Task: estimate the MACE-MPA-0 (machine-learned potential) result for Nb4C5 in I4/m.
Answer: formation energy from the elements -0.1 eV/atom

Q: What does DD-r2SCANH give for C5H5ClIP in P2_1/m?
A: The computed bandgap energy is 5.1 eV.